Computed values

Q: What does CCSD(T)//PBE0-D3(BJ) give for the gas-phase reaction PtMe2(tmeda) → PtMe2 + tmeda (tmeda: tetramethylethylenediamine) (remark: not checked against measurements)?
A: The bond-breaking enthalpy at 298 K is 226.6 kJ mol⁻¹.

Q: What does r2SCAN + transition-state theory with a kT/h prefactor give for the •Si≡Si3 defect near the HfO2/Si(001) interface (0.7 Å into the Si from interface 2, the lower (001) face of Si against HfO2, total charge 0, reaction: Si• + NH3 → Si-NH2 + H) (remark: one path at one site in one model; the released atom ends up bonded, not free; more than one step, with one saddle converged; not checked against measurements)?
A: The lg(k_f/s⁻¹), ZPE-corrected, at 125 °C is 1.8, the lg(k_f/s⁻¹), ZPE-corrected, at 400 °C is 6.6, the log10(k_reverse [s⁻¹]) at 125 °C, incl. ZPE is -1.4 and the log10(k_reverse [s⁻¹]) at 400 °C, incl. ZPE is 4.7.